Relaxed structures from a DFT study of HfCp(NMe2)3 adsorbed on a free monolayer of MoS2

They can include metastable forms and reference structures, such as a clean host or a free molecule. Learned potentials proposed many of the starting structures, and made any amorphous part.

A slab (C11H23HfMo16N3S32), relaxed in r2SCAN+rVV10 with the first atom held:
86
Lattice="12.6927 0 0 -6.3464 10.9922 0 0 0 27" pbc="T T F"
S 1.587 0.916 5
S 4.761 0.917 5
S 7.934 0.916 5
S 11.107 0.917 5
S 0.004 3.667 5.003
S 3.174 3.666 5.005
S 6.347 3.667 5.003
S 9.521 3.667 5.003
S -1.584 6.411 5.001
S 1.588 6.412 5.003
S 4.762 6.412 5.004
S 7.932 6.411 5.002
S -3.172 9.162 5.001
S 0 9.162 5.003
S 3.174 9.162 5.001
S 6.348 9.16 5.004
Mo 0.002 1.833 6.554
Mo 3.174 1.832 6.556
Mo 6.349 1.833 6.555
Mo 9.52 1.833 6.555
Mo -1.583 4.58 6.559
Mo 1.589 4.581 6.563
Mo 4.76 4.58 6.561
Mo 7.934 4.581 6.56
Mo -3.173 7.327 6.553
Mo 0 7.33 6.557
Mo 3.175 7.331 6.557
Mo 6.348 7.328 6.56
Mo -4.758 10.078 6.558
Mo -1.586 10.078 6.558
Mo 1.588 10.078 6.558
Mo 4.761 10.077 6.556
S 1.587 0.921 8.114
S 4.764 0.92 8.108
S 7.934 0.918 8.113
S 11.105 0.918 8.105
S 0.002 3.661 8.117
S 3.175 3.659 8.117
S 6.348 3.663 8.115
S 9.522 3.664 8.115
S -1.587 6.413 8.113
S 1.589 6.42 8.109
S 4.76 6.413 8.116
S 7.936 6.413 8.114
S -3.173 9.155 8.109
S 0 9.162 8.115
S 3.175 9.163 8.114
S 6.348 9.162 8.115
H -2.844 10.901 10.343
H 0.151 5.455 10.41
H 2.552 5.197 10.523
H 12.552 0.131 10.582
H -1.416 2.474 10.745
H -4.42 10.461 11.006
H 4.733 1.838 11.268
C -3.436 10.846 11.27
C 0.088 5.074 11.442
C 12.285 0.641 11.495
C 2.442 4.813 11.548
C 11.606 1.875 11.581
H -0.888 4.606 11.564
H 3.275 4.129 11.726
N 1.161 4.154 11.733
N 2.833 1.142 11.918
H -2.936 10.102 11.911
H 0.127 5.957 12.1
C 4.184 1.611 12.195
H 2.558 5.67 12.23
Hf 1.238 2.281 12.564
H 4.762 0.844 12.733
C 12.556 0.195 12.812
H 4.172 2.507 12.818
C -1.236 2.198 12.951
H 6.729 10.279 13.08
H -1.7 3.088 13.35
C -0.654 1.155 13.713
N 1.99 2.834 14.38
H 1.399 4.844 14.358
H 2.679 0.888 14.77
H -0.604 1.109 14.791
C 1.79 4.098 15.053
C 2.522 1.838 15.287
H 2.734 4.481 15.47
H 3.492 2.153 15.702
H 1.083 4.012 15.893
H 1.851 1.654 16.141

A slab (C11H23HfMo16N3S32), relaxed in r2SCAN+rVV10 with the first atom held:
86
Lattice="12.6927 0 0 -6.3464 10.9922 0 0 0 27" pbc="T T F"
S 1.587 0.916 5
S 4.769 0.915 5.002
S 7.939 0.914 5.009
S 11.111 0.914 5.008
S 0.005 3.663 5.009
S 3.179 3.662 5.002
S 6.355 3.662 5.007
S 9.526 3.663 5.01
S -1.58 6.411 5.008
S 1.594 6.41 5.008
S 4.765 6.41 5.008
S 7.938 6.41 5.008
S -3.167 9.16 5.001
S 0.009 9.157 5.006
S 3.179 9.157 5.009
S 6.35 9.156 5.006
Mo 0.007 1.83 6.563
Mo 3.177 1.825 6.554
Mo 6.352 1.83 6.563
Mo 9.525 1.831 6.564
Mo -1.581 4.58 6.564
Mo 1.595 4.578 6.562
Mo 4.766 4.576 6.56
Mo 7.94 4.579 6.565
Mo -3.168 7.329 6.56
Mo 0.006 7.327 6.563
Mo 3.179 7.325 6.565
Mo 6.353 7.325 6.563
Mo -4.756 10.079 6.556
Mo -1.578 10.076 6.557
Mo 1.594 10.074 6.563
Mo 4.765 10.073 6.563
S 1.595 0.914 8.121
S 4.761 0.915 8.118
S 7.937 0.914 8.12
S 11.111 0.913 8.116
S 0.008 3.664 8.118
S 3.181 3.651 8.106
S 6.352 3.662 8.119
S 9.526 3.663 8.121
S -1.583 6.415 8.12
S 1.593 6.409 8.12
S 4.765 6.406 8.12
S 7.941 6.413 8.12
S -3.167 9.168 8.103
S 0.006 9.16 8.117
S 3.18 9.158 8.121
S 6.356 9.158 8.116
H 2.455 4.608 10.497
H -1.737 9.733 10.493
H -0.425 2.193 10.603
H -3.634 8.349 10.612
H 4.537 3.395 10.663
H 6.026 10.512 10.672
H 0.972 3.933 11.175
C 2.035 4.072 11.362
H -5.116 8.889 11.407
C -2.053 10.192 11.442
H 4.734 0.198 11.48
C 12.432 0.178 11.526
C -0.313 1.587 11.49
C -4.03 8.893 11.483
N 2.715 2.813 11.586
C 4.147 3.056 11.636
N -3.501 10.239 11.552
H 4.699 2.16 11.927
H 2.148 4.748 12.225
Hf 2.024 0.994 12.289
H -1.603 9.599 12.254
H 4.392 3.837 12.372
H -3.746 8.301 12.369
C -0.175 2.066 12.817
C 6.26 10.773 12.875
H -0.161 3.102 13.122
H 6.354 9.76 13.235
C -0.039 0.949 13.673
N 3.067 1.012 14.047
H -3.063 9.922 14.195
H 2.933 3.093 14.292
H 0.092 0.981 14.744
C -2.993 10.815 14.82
C 3.157 2.197 14.874
H -1.979 10.851 15.246
H 4.167 2.313 15.296
H 2.457 2.163 15.726
H -3.69 10.693 15.666
